Relaxed structures from a DFT study of a Si vacancy near the interface of SiO2 on the polar faces of 4H-SiC (model 4)

They can include metastable forms and reference structures, such as a clean host or a free molecule. Learned potentials proposed many of the starting structures, and made any amorphous part.

A periodic cell (C184H16O124Si235, charge +1, net moment 1 μB), relaxed in HSE06:
559
Lattice="10.6704 11.089 0 -11.524 11.089 0 -0.2095 -0.4619 25.8273" pbc="T T T"
C -1.305 20.304 0.556
C 0.76 3.338 0.723
C -2.207 4.13 0.65
C -0.695 9.32 0.735
C -3.903 9.966 0.667
C 7.183 9.962 0.686
C 4.155 10.674 0.736
C -9.879 11.485 0.728
C -1.804 12.232 0.741
C 9.308 12.216 0.731
C -4.818 13.004 0.709
C 6.27 12.987 0.717
C -2.643 15.212 0.663
C 2.954 5.509 0.802
C 0.006 6.331 0.777
C -2.99 7.072 0.805
C -6.013 7.729 0.842
C 5.099 7.712 0.767
C -8.911 8.557 0.784
C -6.914 10.657 0.764
C -7.753 13.653 0.848
C 0.323 14.423 0.757
C -5.593 15.792 0.814
C 5.489 15.786 0.806
C 2.516 16.614 0.798
C -0.466 17.37 0.777
C -3.466 18.115 0.797
O 2.364 8.248 0.904
C 1.105 11.324 0.857
C 3.29 13.623 0.853
Si -0.49 4.595 1.349
Si -2.167 10.484 1.289
Si 8.931 10.46 1.27
Si -5.203 11.236 1.269
Si 5.913 11.231 1.317
Si -3.088 13.471 1.323
Si 8.028 13.468 1.317
Si 1.254 17.877 1.33
Si -1.748 18.613 1.322
Si 0.381 20.836 1.327
Si 0.349 1.614 1.359
Si 2.482 3.802 1.376
Si -3.459 5.324 1.371
Si 4.657 5.984 1.358
Si 1.728 6.766 1.367
Si -1.26 7.574 1.38
Si -4.308 8.249 1.389
Si 6.782 8.231 1.374
Si 3.809 8.883 1.382
Si -8.173 11.924 1.397
Si 2.841 11.894 1.438
Si -0.118 12.706 1.399
Si 2.033 14.908 1.392
Si -0.942 15.668 1.37
Si -3.897 16.392 1.389
Si 4.218 17.091 1.374
Si -7.25 8.964 1.537
C 0.448 10.071 1.523
Si -6.081 14.14 1.535
Si 4.993 14.132 1.537
C 0.713 9.807 3.039
C 0.359 1.603 3.243
C -0.5 4.566 3.24
C 1.651 6.778 3.239
C 3.791 8.997 3.236
C -2.216 10.48 3.198
C 8.909 10.465 3.188
C -5.183 11.222 3.204
C 5.917 11.215 3.213
C 8.037 13.443 3.22
C -3.066 13.451 3.23
C 1.232 17.883 3.237
C -1.764 18.622 3.225
C 0.365 20.818 3.226
C 2.486 3.812 3.268
C -3.479 5.3 3.26
C 4.651 6.021 3.256
C -1.329 7.53 3.258
C -4.321 8.263 3.272
C 6.768 8.262 3.253
C -8.174 11.936 3.28
C 2.915 11.935 3.292
C -0.088 12.716 3.266
C 2.055 14.906 3.279
C -0.933 15.662 3.256
C -3.906 16.39 3.273
C 4.226 17.107 3.272
C -7.289 8.987 3.366
C 5.04 14.148 3.362
C -6.054 14.154 3.364
Si 2.038 8.533 3.778
Si -0.936 9.266 3.843
Si 9.321 12.197 3.849
Si 0.778 3.328 3.877
Si -2.198 4.069 3.876
Si 2.93 5.542 3.875
Si -0.057 6.291 3.871
Si -3.039 7.029 3.883
Si -6.011 7.744 3.923
Si 5.067 7.753 3.88
Si -3.91 9.994 3.861
Si 7.204 9.981 3.855
Si -6.872 10.729 3.906
Si 4.215 10.713 3.881
Si -9.886 11.455 3.877
Si 1.181 11.468 3.865
Si -1.794 12.205 3.864
Si -4.753 12.926 3.898
Si 6.349 12.928 3.897
Si -7.77 13.663 3.923
Si 3.324 13.668 3.928
Si 0.342 14.432 3.892
Si -2.629 15.16 3.89
Si -5.604 15.892 3.917
Si 5.495 15.892 3.917
Si 2.502 16.637 3.88
Si -0.485 17.391 3.862
Si -3.468 18.119 3.875
Si 1.647 19.591 3.896
Si -1.341 20.333 3.86
C 2.051 8.53 5.693
C -0.915 9.257 5.733
C 7.197 9.986 5.745
C 1.205 11.456 5.747
C 9.321 12.196 5.743
C -1.344 20.336 5.748
C 0.781 3.324 5.757
C -2.196 4.06 5.761
C 2.927 5.546 5.751
C -0.061 6.285 5.751
C -3.046 7.022 5.765
C -6.024 7.756 5.792
C 5.06 7.767 5.755
C -3.904 9.99 5.755
C -6.877 10.727 5.784
C 4.216 10.718 5.757
C -9.882 11.458 5.761
C -1.784 12.201 5.755
C -4.75 12.931 5.783
C 6.349 12.927 5.776
C -7.753 13.67 5.791
C 3.342 13.667 5.79
C 0.351 14.419 5.767
C -2.626 15.152 5.771
C -5.604 15.895 5.785
C 5.497 15.89 5.787
C 2.501 16.635 5.76
C -0.49 17.38 5.75
C -3.476 18.116 5.759
C 1.642 19.595 5.773
Si 2.062 2.098 6.399
Si -0.919 2.827 6.398
Si 4.207 4.312 6.394
Si 1.217 5.05 6.378
Si -1.767 5.786 6.389
Si -4.751 6.526 6.414
Si 6.337 6.532 6.397
Si 3.341 7.283 6.357
Si 0.36 8.02 6.365
Si -2.624 8.755 6.38
Si 8.474 8.753 6.385
Si -5.601 9.489 6.413
Si 5.494 9.489 6.396
Si -8.592 10.232 6.398
Si 2.497 10.233 6.372
Si -0.5 10.975 6.386
Si 10.604 10.971 6.386
Si -3.477 11.703 6.414
Si 7.627 11.7 6.405
Si -6.458 12.443 6.421
Si 4.639 12.437 6.407
Si 1.63 13.188 6.395
Si -1.351 13.92 6.408
Si -4.325 14.658 6.415
Si 6.776 14.655 6.412
Si 3.781 15.4 6.396
Si 0.789 16.143 6.384
Si -2.196 16.878 6.39
Si 2.93 18.359 6.398
Si -0.066 19.103 6.393
C -0.062 -0.113 8.276
C 2.069 2.106 8.28
C -0.916 2.824 8.299
C -3.891 3.565 8.304
C 4.214 4.306 8.268
C 1.22 5.047 8.257
C -1.771 5.783 8.275
C -4.763 6.524 8.294
C 6.329 6.529 8.281
C -7.74 7.266 8.281
C 3.349 7.275 8.25
C 0.364 8.016 8.261
C -2.624 8.751 8.273
C 8.471 8.751 8.275
C -5.6 9.488 8.309
C 5.496 9.49 8.293
C -8.588 10.232 8.285
C 2.506 10.232 8.264
C -0.491 10.978 8.274
C -3.474 11.702 8.307
C 7.625 11.7 8.298
C -6.453 12.438 8.31
C 4.644 12.434 8.298
C 1.64 13.193 8.276
C -1.345 13.914 8.306
C -4.32 14.656 8.309
C 3.788 15.392 8.27
C 0.793 16.138 8.264
C -2.199 16.874 8.277
C -0.065 19.101 8.281
Si -1.346 1.099 8.936
Si 0.79 3.337 8.914
Si -2.182 4.062 8.933
Si -5.182 4.793 8.911
Si 2.931 5.535 8.868
Si -0.058 6.276 8.876
Si -3.056 7.019 8.889
Si -6.039 7.764 8.923
Si 5.052 7.767 8.906
Si -9.017 8.502 8.895
Si 2.078 8.506 8.881
Si -0.919 9.256 8.887
Si -3.891 9.981 8.938
Si 7.204 9.981 8.931
Si -6.885 10.712 8.941
Si 4.209 10.711 8.928
Si -9.87 11.473 8.892
Si 1.225 11.472 8.886
Si -1.775 12.189 8.941
Si -4.749 12.934 8.945
Si 6.35 12.932 8.936
Si -7.74 13.674 8.896
Si 3.357 13.671 8.891
Si 0.362 14.426 8.917
Si -2.612 15.154 8.937
Si -5.612 15.886 8.908
Si 2.505 16.619 8.881
Si -0.487 17.363 8.886
Si -3.487 18.108 8.886
Si -1.347 20.344 8.893
C 2.938 5.518 10.734
C -0.052 6.273 10.746
C 2.511 16.602 10.745
C -1.351 1.094 10.84
C 0.791 3.344 10.807
C -2.175 4.067 10.835
C -5.187 4.786 10.792
C -3.062 7.016 10.755
C -6.042 7.765 10.815
C 5.052 7.767 10.802
C -9.015 8.496 10.769
C 2.081 8.499 10.757
C -0.913 9.259 10.764
C -3.888 9.981 10.838
C 7.207 9.982 10.831
C -6.885 10.705 10.845
C 4.211 10.706 10.834
C -9.862 11.484 10.758
C 1.235 11.483 10.753
C -1.778 12.182 10.845
C -4.745 12.934 10.839
C 6.353 12.935 10.831
C -7.733 13.667 10.763
C 3.364 13.665 10.759
C 0.364 14.431 10.811
C -2.603 15.156 10.839
C -5.616 15.878 10.79
C -0.48 17.359 10.756
C -3.491 18.104 10.752
C -1.341 20.348 10.767
Si 1.666 6.753 11.339
Si -1.337 7.515 11.317
Si 0.809 9.758 11.347
Si 1.24 17.838 11.35
Si -1.765 18.603 11.319
Si 0.367 1.609 11.404
Si 2.524 3.791 11.406
Si -3.484 5.29 11.411
Si -6.473 6.027 11.392
Si 4.621 6.029 11.387
Si -4.322 8.253 11.429
Si 6.772 8.253 11.42
Si -10.288 9.757 11.351
Si -8.156 11.971 11.431
Si 2.939 11.97 11.425
Si -0.06 12.697 11.406
Si 5.042 14.148 11.437
Si -6.055 14.15 11.441
Si 2.096 14.875 11.409
Si -3.914 16.379 11.411
Si -2.613 2.348 11.485
Si -0.47 4.587 11.488
Si -7.338 8.977 11.483
Si 3.758 8.978 11.473
Si -2.183 10.447 11.514
Si 8.914 10.448 11.51
Si -5.172 11.209 11.48
Si 5.924 11.211 11.47
Si -3.04 13.437 11.489
Si -0.898 15.674 11.495
C -1.342 7.511 13.132
C -1.77 18.599 13.133
C 1.705 6.696 13.179
C -10.244 9.805 13.189
C 0.853 9.806 13.187
C 1.279 17.78 13.19
C 0.354 1.613 13.258
C 2.644 3.664 13.308
C -3.521 5.275 13.293
C -6.492 6.027 13.261
C 4.601 6.031 13.258
C -4.313 8.242 13.319
C 6.781 8.244 13.309
C -8.115 12.127 13.348
C 2.98 12.127 13.343
C -0.074 12.701 13.262
C 2.216 14.747 13.309
C -3.952 16.365 13.293
C -2.628 2.362 13.407
C 3.736 8.979 13.448
C -5.172 11.209 13.378
C 5.927 11.214 13.368
C -3.056 13.45 13.41
C -6.215 14.099 13.357
C 4.883 14.098 13.353
C -0.437 4.613 13.489
C -7.361 8.974 13.455
C -2.171 10.411 13.536
C 8.927 10.414 13.529
C -0.866 15.699 13.497
Si -2.989 7.014 13.817
C -7.742 13.666 13.769
C 3.355 13.663 13.767
Si -3.42 18.104 13.812
Si 0.868 3.285 13.95
Si -5.276 4.772 13.882
Si 2.934 5.46 13.868
Si 0.01 6.482 13.916
Si -6.005 7.705 13.924
Si 5.09 7.708 13.918
Si 1.906 8.427 13.909
Si -0.739 9.104 13.924
Si -9.849 11.512 13.854
Si 1.246 11.512 13.859
Si -5.708 15.864 13.883
Si 2.513 16.541 13.868
Si -0.42 17.57 13.922
Si 1.478 19.514 13.915
Si -1.168 20.194 13.923
Si -1.311 1.108 13.989
Si -2.221 4.117 14.013
Si 7.144 9.939 14.04
Si -6.904 10.754 13.972
Si 4.195 10.76 13.959
Si -1.74 12.195 13.992
Si -4.789 12.949 14.003
Si 6.309 12.953 13.998
Si 0.439 14.37 13.959
Si -2.653 15.206 14.016
Si -3.956 9.936 14.057
H -7.762 13.682 14.861
H 3.338 13.676 14.858
C 0.392 8.012 15.13
C -0.041 19.104 15.132
O -2.64 6.974 15.427
O -3.081 18.069 15.423
O -5.434 4.888 15.511
O 2.786 5.434 15.502
O -5.729 7.491 15.537
O 5.365 7.498 15.533
O -10.021 11.532 15.5
O 1.072 11.53 15.507
O -5.88 15.984 15.51
O 2.398 16.493 15.501
O -1.035 1.205 15.62
O 0.888 3.015 15.592
O -2.463 4.356 15.64
O -6.842 10.656 15.615
O 4.265 10.686 15.603
O -1.468 12.29 15.624
O -4.592 12.996 15.633
O 6.499 13.017 15.63
O 0.457 14.096 15.603
O -2.906 15.448 15.641
O -4.33 9.856 15.684
O 6.776 9.861 15.667
Si 0.475 1.533 16.155
H 0.394 8.066 16.211
Si 0.039 12.615 16.167
H -0.04 19.162 16.213
Si -2.63 5.745 16.488
Si -5.485 6.193 16.489
Si 5.598 6.2 16.489
Si -3.068 16.841 16.483
Si -5.642 10.198 16.612
Si 5.469 10.22 16.588
Si 2.886 5.467 17.111
Si 2.478 16.554 17.108
Si -4.791 12.921 17.229
Si 6.314 12.936 17.228
O -4.051 6.015 17.277
O -4.489 17.112 17.274
O -1.327 5.742 17.438
O -1.751 16.844 17.414
O -6.788 6.24 17.458
O 4.288 6.253 17.451
O 1.021 17.15 17.52
O 1.428 6.033 17.574
O -5.271 11.432 17.576
O 5.86 11.438 17.565
O -5.979 13.949 17.571
O 5.101 13.932 17.591
O 0.581 1.447 17.742
O 4.89 9.2 17.728
O -6.2 9.175 17.763
O 0.122 12.517 17.759
O 3.21 4.081 17.885
O 2.782 15.178 17.913
O -3.506 13.096 18.215
O 7.605 13.13 18.207
Si -0.439 17.281 18.23
Si -0.035 6.21 18.268
O -0.322 7.782 18.558
Si -7.04 14.503 18.642
O -0.731 18.84 18.58
Si 4.053 14.5 18.666
O -0.989 21.457 19.134
Si 0.281 0.859 19.208
O -0.606 10.369 19.179
Si -0.196 11.951 19.232
Si -6.411 9.558 19.336
Si 4.601 9.61 19.275
O 3.525 10.808 19.456
O -7.731 13.336 19.47
O 3.346 13.359 19.522
Si -0.004 8.944 19.632
O -7.436 10.794 19.561
O -0.359 16.316 19.55
Si -0.399 20.033 19.614
O -0.012 5.326 19.651
O -6.133 15.391 19.675
O 4.98 15.355 19.707
O -0.946 1.761 19.798
O -9.468 9.002 19.76
O 1.597 9.025 19.771
O -1.424 12.834 19.829
Si -3.044 13.031 19.78
Si 8.104 13.047 19.761
O -4.964 9.784 19.986
O 5.959 9.974 20.017
O 4.051 8.33 20.105
O -9.875 11.984 20.077
O 1.168 12.022 20.114
O -7.022 8.318 20.192
Si -8.257 12.026 20.199
Si 2.784 12.033 20.189
O 1.846 17.542 20.225
O 2.225 6.484 20.262
O -3.176 3.33 20.419
O -3.619 14.437 20.392
Si -8.528 8.001 20.616
Si 2.565 8.031 20.593
O -3.626 11.825 20.715
O 7.563 11.819 20.688
Si 1.05 5.517 20.836
Si 0.682 16.533 20.751
O 8.274 9.231 20.9
Si -5.089 14.978 20.854
Si 6.024 14.951 20.887
Si 7.109 10.32 21.044
O -0.474 8.43 21.096
Si -4 10.313 21.142
O -0.912 19.582 21.088
O -2.7 9.383 21.267
O 1.406 15.235 21.411
O 1.768 4.204 21.453
O -5.737 13.723 21.629
O -2.515 6.757 21.742
O 5.382 13.693 21.691
O 3.236 12.116 21.769
O -7.876 12.179 21.776
O -2.911 17.835 21.756
Si -2.333 19.345 21.791
O -4.537 5.138 21.87
Si -1.83 8.211 21.932
O -4.96 16.248 21.851
O -0.01 17.255 22.024
O 0.452 6.259 22.168
O -8.914 8.183 22.196
O 2.293 8.235 22.191
Si 4.125 13.211 22.546
Si -6.961 13.254 22.544
O -4.666 10.079 22.608
O 6.635 10.075 22.588
Si -4.011 17.182 22.748
Si -3.604 6.106 22.755
Si 2.44 4.388 22.934
Si 2 15.439 22.921
O 3.31 14.52 23.021
O -7.777 14.576 22.991
Si 0.979 18.103 23.018
Si 1.552 7.079 23.058
O 2.721 5.959 23.324
O 2.187 17.016 23.317
O -4.44 7.39 23.379
O 6.65 7.382 23.383
O -2.324 19.683 23.394
O -1.66 8.267 23.568
Si -4.881 8.942 23.746
Si 6.352 8.959 23.718
O -2.882 5.149 23.895
O 4.707 9.18 23.938
O 4.739 12.511 23.938
O -6.324 12.637 23.908
O -3.286 16.243 23.893
O -6.477 8.983 24.002
O 1.038 1.463 24.132
O -0.994 3.217 24.105
O 1.428 3.992 24.106
O -11.121 10.094 24.093
O -0.113 10.124 24.11
O -3.872 13.622 24.074
O 7.198 13.612 24.079
O -1.413 14.286 24.13
O 1 15.018 24.09
O -0.086 18.577 24.147
O 2.439 10.634 24.192
O -8.553 10.732 24.167
O 0.781 7.688 24.343
O 0.649 12.519 24.266
Si -1.133 19.787 24.51
Si -2.457 3.713 24.586
Si -2.875 14.802 24.599
Si 0.471 2.862 24.704
Si -0.522 8.663 24.658
Si -10.041 11.11 24.701
Si 0.039 13.938 24.75
Si 3.818 10.169 24.784
Si 0.963 11.053 24.82
Si -7.641 9.613 24.91
Si 5.828 13.33 24.896
Si -5.255 13.36 24.884
O -4.057 9.46 25.049
O 7.049 9.498 25.07
O -8.657 8.327 25.241
O -5.768 14.921 25.243
O 5.272 14.874 25.235
H 2.743 5.068 25.54
H -0.219 5.849 25.51
H -3.226 6.611 25.541
H 4.866 7.211 25.5
H -2.009 11.788 25.471
H 9.109 11.767 25.46
H 2.329 16.16 25.536
H -0.675 16.895 25.51
H -3.708 17.635 25.535
H -6.294 7.283 25.578
H -7.896 13.204 25.583
H 3.137 13.211 25.589
